DFT results

r2SCAN+rVV10 gives Sr3InO [C2/m] a states at the Fermi level per eV per atom of its element (Sr 4d) of 0.38, a states at the Fermi level per eV per atom of its element (In 5s) of 0.030, a states at the Fermi level per eV per atom of its element (In 5p) of 0.62 and a states at the Fermi level per eV per atom of its element (O 2p) of 0.034.

DFT-r2SCAN predicts that LaRuGeSi2 [I4mm] has a volume of 18.7 Å³/atom.

r2SCAN+U+rVV10 gives monoclinic K3VCl7 [Cm] a calculated band gap of 1.08 eV.

r2SCAN+U shifted to the HSE06 gap predicts that ludwigite-type Ni5SnO4(BO3)2 [Pnma] has a refractive index at 589 nm (along a) of 2.00, a refractive index at 589 nm (along b) of 1.95 and a refractive index at 589 nm (along c) of 1.96.

DFT-r2SCAN gives Y2CoCu [P21/m] a states at the Fermi level of 0.71 per eV per atom.

DFT-r2SCAN predicts that Ag5Cu2F12 [C2/m] has a volume of 13.6 Å³/atom.

r2SCAN with spin–orbit coupling predicts that K3Y3SnS8 [R-3m] has a valence spin splitting of 0.00 meV, a valence spin splitting coefficient α of 0.00 eV Å, a conduction spin splitting of 0.00 meV and a conduction spin splitting coefficient α of 0.00 eV Å.

r2SCAN+U gives TlBi2MnO6 [P1] a magnetic moment of 0.00 μB/atom.

r2SCAN shifted to the HSE06 gap predicts that rhombohedral Li4Ta3NbO12 [R3] has an onset of direct absorption at 1 per μm of 5.25 eV, a calculated onset above band gap of 0.05 eV, an onset of direct absorption at 10 per μm of 5.52 eV, a direct absorption at 589 nm of 0.00 per μm and an efficiency of an ideal solar cell 0.5 μm thick by direct absorption of 0.0 %.

DFT-r2SCAN gives triclinic Li11Nb12O36 [P1] a shear modulus of 65.6 GPa, a Young's modulus of 164 GPa, a Poisson ratio of 0.25, a density of 4.60 g/cm³, a hydrostatic bulk modulus of 110 GPa and a universal anisotropy index of 0.12.

DFT-r2SCAN predicts that monoclinic Ca2GeAs2 [P2_1/c] has a bulk modulus of 47 GPa.

DFT-r2SCAN predicts that tetragonal Ni3RhPt4 [I4/mmm] has a magnetic moment of 0.62 μB/atom.

r2SCAN+rVV10 predicts that monoclinic Tl3Tb2HoSe6 [C2/m] has a distance to the next valence band of 1.01 eV.

r2SCAN+U gives triclinic Er2Cu(SO4)2(TeO3)2 [P-1] a mean field temperature without 4f moments of 6.6 K, a Curie Weiss temperature without 4f moments of -6.5 K, a magnon bandwidth of 3.4 meV, a fastest magnon speed of 2.6 km/s and a slowest magnon speed of 0.09 km/s.

r2SCAN+U gives hexagonal Ba3FeRu2O9 [P6_3mc] a formation energy of -2.22 eV/atom.

DFT-r2SCAN gives orthorhombic BaAg5Sn2 [Immm] a calculated band gap with spin-orbit coupling of 0.00 eV.